## SeTeTi in P3m1, freestanding sheet, thickness 1 layer
PBE+rVV10L results
DOS within ~0.2 eV of EF: 0.452 states/eV per atom

## GePt₂Si, thin (100)-oriented layer, roughly 7 angstroms thick, using the ordered phase's crystallographic axes, outermost germanium atoms replaced by zirconium
DFT (LDA) results
DOS within ~0.2 eV of EF: 0.375 states/eV per atom

## Si₄TiV in Amm2, (010) facet, t_film = 5.2 Å
AM05 results
DOS within ~0.2 eV of EF: 0.729 states/eV per atom

## C₂TaTi in P4/mmm
DFT (PBEsol) results
DOS within ~0.2 eV of EF: 0.294 states/eV per atom
Fermi velocity averaged over the Fermi surface: 6.998 10⁵ m/s

## trigonal dititanium carbide in R3̄m
DFT (LDA) results
DOS within ~0.2 eV of EF: 0.608 states/eV per atom
Fermi velocity averaged over the Fermi surface: 2.934 10⁵ m/s

## delta′-niobium nitride, (101̄0) facet, t_film = 12.8 Å
DFT (LDA) results
DOS within ~0.2 eV of EF: 0.452 states/eV per atom

## epsilon-Cu3Sn in Pmmn, (100) surface, 4.3 Å film
DFT (LDA) results
DOS within ~0.2 eV of EF: 0.517 states/eV per atom

## Cu₂Ge₂Th, thin (100)-oriented layer, approximately 8 Å thick, indexed in the unit cell of the ordered structure
rev-vdW-DF2 results
DOS within ~0.2 eV of EF: 0.512 states/eV per atom

## GeNiPtSi in P2₁/m, (010) facet, t_film = 3.6 Å
DFT (PBE) results
DOS within ~0.2 eV of EF: 0.362 states/eV per atom

## C38-type manganese aluminum germanide
DFT (PBE) results
DOS within ~0.2 eV of EF: 0.513 states/eV per atom
DOS spin polarization near EF: -46.39 %
maximum local spin moment: 1.784 Bohr magnetons
observed: ordered moment = 1.7 μB (Cu2Sb type, for Mn, M(I) site)

## C₂HfZr in R3̄m, (101̄0) facet, t_film = 4.7 Å
DFT (PBE) results
DOS within ~0.2 eV of EF: 0.856 states/eV per atom

## As₂CoNi in P3̄m1
DFT (LDA) results
DOS within ~0.2 eV of EF: 0.680 states/eV per atom
Fermi velocity averaged over the Fermi surface: 4.370 10⁵ m/s

## WMoN2 in Pmm2, (110) surface, 5.0 Å film
DFT (LDA) results
DOS within ~0.2 eV of EF: 0.556 states/eV per atom

## Si5C2Ge3 in Cm, (010) surface, 5.3 Å film
DFT (PBEsol) results
remark: doubtful: the cell's symmetry or starting geometry may have kept it from a lower structure
DOS within ~0.2 eV of EF: 0.358 states/eV per atom

## Co3Cu2 in Immm
DFT (PBE) results
DOS within ~0.2 eV of EF: 1.058 states/eV per atom
DOS spin polarization near EF: -69.30 %
maximum local spin moment: 1.636 Bohr magnetons

## Cd₂Ni₃Sn₂ in C2/m
DFT (PBEsol) results
DOS within ~0.2 eV of EF: 0.586 states/eV per atom